Within rev-vdW-DF2//r²SCAN+rVV10, the reaction [C4H10O3Si]H* + MoO2Cl2 → [C4H10O3Si]MoOCl2(OH)* at a full inhibitor layer of butyltrihydroxysilane (bound by Si(nBu)(OH)3 → SiC4H11O3* + ½ H2; 5.6 per nm²), less one molecule per cell, on bare TiN(100) (1.78 nm² cell) (remark: not checked against measurements; the top may be a constrained point on the way into the layer) is found to have an energy of the transition state with respect to the separated reactants of -0.09 eV. The reaction [C2H3O2]* + MoF6 → F* + [C2H3O2]MoF5 at a full inhibitor layer of acetic acid (bound by AcOH + OH* → C2H3O2* + H2O; 3.4 per nm²) on amorphous SiO2 surface with an OH density of 4.1 nm⁻² (1.45 nm² cell) was studied in r²SCAN+rVV10 (remark: not checked against measurements; an unconfirmed saddle; one patch of a glass that a learned potential made; the slab has a lower form), where its energy of the transition state with respect to the separated reactants equals 0.73 eV and its activation barrier from the adsorbed state equals 1.26 eV. Within ωB97M-V//r²SCAN+rVV10, the reaction N-H* + Ru(tmm)(CO)3 → N-Ru(CO)3(tmm·H)* (Ru(tmm)(CO)3 = tricarbonyl(trimethylenemethane)ruthenium) at a full inhibitor layer of butylamine (bound by BuNH2 → C4H11N*; 1.7 per nm²) on a-Si3N4 with an areal density of 4.3 per nm² for NH2 and 4.3 per nm² for NH (1.16 nm² cell) (remark: not checked against measurements; a higher saddle may lie on the way; an unconfirmed saddle; its edge-sharing tetrahedra may be unusually reactive; one patch of a glass that a learned potential made; the slab has a lower form) is found to have an energy of the transition state with respect to the separated reactants of 0.69 eV, an activation barrier from the adsorbed state of 1.56 eV and an ETS(inhibited) − ETS(uninhibited), each at its best site of 0.14 eV. Within rev-vdW-DF2//r²SCAN+rVV10, the reaction O-H* + MoO2Cl2 → O-MoO2Cl* + HCl at a full inhibitor layer of HCOOH (bound by HCOOH + OH* → CHO2* + H2O; 4.5 per nm²) on amorphous Al2O3 surface with an OH density of 7.2 nm⁻² (1.11 nm² cell) (remark: not checked against measurements; an unconfirmed saddle; one patch of a glass that a learned potential made; the slab has a lower form) is found to have an energy of the transition state with respect to the separated reactants of 0.98 eV and an activation barrier from the adsorbed state of 1.81 eV. Within r²SCAN+rVV10, the reaction [C2H5O]* + Mo(NtBu)2(NMe2)2 → NMe2* + [C2H5O]Mo(NtBu)2(NMe2) (Mo(NtBu)2(NMe2)2 = bis(tert-butylimido)bis(dimethylamido)molybdenum) at a full inhibitor layer of ethanol (bound by EtOH → C2H5O* + ½ H2; 5.9 per nm²) on clean Mo(110) surface (1.54 nm² cell) (remark: not checked against measurements; from a constrained structure, not a true saddle) is found to have an energy of the transition state with respect to the separated reactants of 0.94 eV and an activation barrier from the adsorbed state of 1.71 eV. The reaction C4H10O3P* + H2O → BuPO3H2 + OH* at a full inhibitor layer of butylphosphonic acid (bound by BuPO3H2 → PC4H10O3* + ½ H2; 5.7 per nm²) on clean Ru(0001) surface (1.57 nm² cell) was studied in rev-vdW-DF2//r²SCAN+rVV10 (remark: r2SCAN+rVV10 missed its lab check on layers' densities and losses; a higher saddle may lie on the way; a lower path may exist), where its energy of the transition state with respect to the separated reactants equals 1.20 eV. Within r²SCAN+rVV10, the reaction Hf(NMe2)4 → Hf(NMe2)3* + NMe2* (Hf(NMe2)4 = tetrakis(dimethylamido)hafnium) at a full inhibitor layer of diethyl sulfide (bound by Et2S → C2H5S* + C2H5*; 2.7 per nm²), less one molecule per cell, on clean W(110) surface (1.48 nm² cell) (remark: not checked against measurements; from a constrained structure, not a true saddle; the inhibitors move aside, over an unknown barrier; the top may be a constrained point on the way into the layer) is found to have an energy of the transition state with respect to the separated reactants of -0.18 eV and an ETS(inhibited) − ETS(uninhibited), each at its best site of 3.40 eV. Within optB88-vdW//r²SCAN+rVV10, the reaction O-H* + Hf(NMe2)4 → O-Hf(NMe2)3* + HNMe2 (Hf(NMe2)4 = tetrakis(dimethylamido)hafnium) at a full inhibitor layer of pivalic acid (bound by tBuCOOH + OH* → C5H9O2* + H2O; 3.3 per nm²) on amorphous HfO2 with 6.7 OH per nm² (1.19 nm² cell) (remark: not checked against measurements; a surface atom is drawn up, over an unknown barrier; an unconfirmed saddle; one patch of a glass that a learned potential made) is found to have an energy of the transition state with respect to the separated reactants of 1.52 eV, an activation barrier from the adsorbed state of 2.39 eV and an ETS(inhibited) − ETS(uninhibited), each at its best site of 3.54 eV. The reaction Ru(EtCp)2 → C14H17Ru* + H* (by C-H scission; Ru(EtCp)2 = bis(ethylcyclopentadienyl)ruthenium) at a full inhibitor layer of butanal (bound by butanal → C4H7O* + ½ H2; 6.1 per nm²), less one molecule per cell, on clean Co(0001) surface (1.47 nm² cell) was studied in rev-vdW-DF2//r²SCAN+rVV10 (remark: not checked against measurements; the reference layer relaxed to a lower form), where its energy of the transition state with respect to the separated reactants equals 1.19 eV, its activation barrier from the adsorbed state equals 1.60 eV, its ETS(inhibited) − ETS(uninhibited), each at its best site equals 1.57 eV and its ΔE_rxn (separated reactants → adsorbed products) equals 0.96 eV. Within HSE06-D3(BJ)//r²SCAN+rVV10, the reaction O-H* + Hf(OtBu)4 → O-Hf(OtBu)3* + tBuOH (Hf(OtBu)4 = tetrakis(tert-butoxo)hafnium) on Cu2O(100) with 5.6×10¹⁴ cm⁻² bridging OH (copper native oxide model) (1.43 nm² cell) (remark: r2SCAN+rVV10 missed its lab check on barriers; crowded by its periodic images) is found to have an energy of the transition state with respect to the separated reactants of -1.13 eV. The reaction Ru(tmm)(CO)3 → Ru(CO)3* + tmm* (Ru(tmm)(CO)3 = tricarbonyl(trimethylenemethane)ruthenium) at a full inhibitor layer of benzenethiol (bound by PhSH → C6H5S* + ½ H2; 5.4 per nm²), less one molecule per cell, on clean Cu(111) surface (1.48 nm² cell) was studied in r²SCAN+rVV10 (remark: not checked against measurements; a lower path may exist; includes a rearrangement of the surface; the inhibitors move aside, over an unknown barrier; the top may be a constrained point on the way into the layer), where its energy of the transition state with respect to the separated reactants equals 3.75 eV and its ETS(inhibited) − ETS(uninhibited), each at its best site equals 4.29 eV. Within r²SCAN on r²SCAN+rVV10 geometries, the reaction Si-O + H2O → Si-OH + H-O of one molecule with one Si-O bond in borosilicate glass with four B to 15 Si (modelled as Si30B8O72) (at one 1.63 Å bond picked as typical, with the attacked Si bonded to 4 O, and the leaving O to 2 Si at an angle of 124° to the bond) (remark: barely checked against measurements; the glass is a bond-switching model; probably about 0.2 eV too low, to judge by coupled cluster on molecules; a higher saddle may lie on the way) is found to have a reaction barrier measured from the free molecule and the empty glass of 1.41 eV and an activation barrier ΔE‡ referenced to the molecule's most stable precursor state at the bond of 1.85 eV. Within HSE06-D3(BJ)//r²SCAN+rVV10, the etch step Cl(g) → Cl (on the site's own Si), with none of the surface's bonds parted (the first reaction of Cl• near the Si-Si back bond of (*Si)3SiCl) on Si(111) whose top-layer Si atoms each carry one H (1.15 nm² cell) (remark: this method missed its lab check on barriers; a barrierless path may exist; another bond may react more easily; its electronic state is in doubt; semilocal DFT tends to lower or remove radicals' barriers; the etchant has already bound at the start; the saddle may be that of another motion; without the halogen atom's spin-orbit coupling) is found to have an ETS − E_separated reactants of -0.78 eV.